Simulation summary

r2SCAN on HSE06 geometries run on aluminum nitride (AlN), defect pair of a gallium-for-aluminum substitution and a nitrogen vacancy, charge +2, spin 1/2, about Cs symmetry, nucleus: Al with 4 N at 1.87 to 1.92 Å, 6.35 Å from the atom with the most spin, mean of 2 alike (remark: the sign means little, as η is near 1) finished: quadrupole coupling constant C_Q(²⁷Al) = 3.20 MHz